Calculated properties

According to r2SCAN+D3(BJ), a nanosheet of Bi$_{2}$S$_{3}$ in R-3m, #166 (2 layers thick) has a computed band gap E$_{g}$ of 1.1 eV. In the lab, bulk Bi2S3 (Pnma) shows a band gap of 1.3 eV (direct). According to HSEsol, a nanosheet of WMoTeS$_{3}$ has a computed band gap E$_{g}$ of 2.1 eV. According to HSE06@PBE, K4NaCl5 in Immm has a computed band gap E$_{g}$ of 6.4 eV. At the PBEsol level, ordered In$_{0.5}$Ga$_{0.5}$Sb (100) in Pmn2$_{1}$, #31 (8.8 Å thick) shows a computed band gap E$_{g}$ of 1.0 eV. As measured, bulk In0.5Ga0.5Sb (alloy, F-43m) has a band gap of 0.43 eV. According to PBE0@PBE, InGa4AlN6 in Cm has a computed band gap E$_{g}$ of 3.6 eV. According to r2SCAN+D4, ordered In$_{0.5}$Al$_{0.5}$N (11-20) in R-3m, #166 (7.7 Å thick) has a computed band gap E$_{g}$ of 0.0 eV. Experimentally, In0.5Al0.5N (alloy, wurtzite, P63mc) has an optical gap of 2.56 eV (film, sputtered on sapphire, degenerate n-type 10^20-10^21 cm-3, Burstein-Moss shifted). At the r2SCAN level, ordered Si$_{0.5}$Ge$_{0.5}$ (0001) in R-3m, #166 (hydrogen-terminated film, 19.4 Å thick) shows a computed band gap E$_{g}$ of 1.0 eV. In experiments on Si0.5Ge0.5 (alloy, amorphous), the optical gap is 1.45 eV (film, hydrogenated a-Si,Ge:H, about 50 at.% Ge, glow discharge, Tauc plot). At the RPBE+D3 level, LiBiCl$_{4}$ in C2/m, #12 shows a computed band gap E$_{g}$ of 2.9 eV. According to r2SCAN, InAlPSb in R3m has a computed band gap E$_{g}$ of 0.0 eV. According to PBEsol, PdCd$_{3}$ (111) in Pm-3m, #221 (7.2 Å thick) has a computed band gap E$_{g}$ of 0.0 eV. According to HSE06@PBE, a (10-10) film of ZnSe (about 14 Å thick, with Te for the outermost Se) has a computed band gap E$_{g}$ of 1.9 eV. At the PBEsol0 level, half-Heusler LaPtBi shows a computed band gap E$_{g}$ of 0.7 eV.